Computed values

Formula, Case, Functional, Remark, ΔEB(O 1s) with respect to the pristine-film O average [eV]
a-InGaZnO4 (cooling rate 3 K/ps), "O atom (of a hydroxyl; neighbours In at 2.12 Å (which has 6 O), In at 2.14 Å (6 O); H at 0.980 Å; 0.98 Å from the defect) at interstitial H (charge +1; as a hydroxyl; nearest metals Ga at 2.5 Å, Ga at 2.5 Å, In at 2.7 Å, In at 2.7 Å and In at 3.0 Å)", HSE06 ΔSCF on r²SCAN geometries, "a learned potential made the glass; without the cell's charged background, about 0.2 eV higher per unit of positive charge", 1.30